{"compound": "CsIn", "space_group": "Fd-3m", "method": "LDA (VWN)", "mean Fermi velocity [10⁵ m/s]": 3.419}
{"compound": "CrB-type calcium monosilicide", "system": "at 4 gigapascals", "method": "GGA-PBEsol", "remark": "doubtful", "mean Fermi velocity [10⁵ m/s]": 3.435}
{"compound": "Os", "space_group": "P63/mmc", "method": "PBE+rVV10L", "remark": "doubtful", "mean Fermi velocity [10⁵ m/s]": 7.756}
{"compound": "AuAg2Sb", "space_group": "P3m1", "method": "GGA-PBE", "remark": "doubtful", "mean Fermi velocity [10⁵ m/s]": 10.73}